When a surface Mo atom (bonded to H and 10 Mo, and to C of the adsorbate; level with the adsorbate-free surface's top heavy atom) beside the adsorbed product of the step ZnEt* → Zn* + Et* (earlier: ZnEt2 dissociates at its bond to Et) on uncovered (110) face of molybdenum (0.89 nm⁻² coverage) is calculated with r2SCAN ΔSCF on r2SCAN+rVV10 geometries (remark: its lab check passed, but had no case like this; the product may have lower forms), the Mo 3d5/2 binding energy (referenced to the Fermi level, calibrated to one measured line) is 227.76 eV, the Mo 3d5/2 core-level shift with respect to the substrate line is -0.14 eV, the ΔBE_initial(Mo 3d5/2) vs. substrate peak is 0.01 eV and the relaxation contribution to the Mo 3d5/2 chemical shift with respect to the substrate peak is -0.15 eV.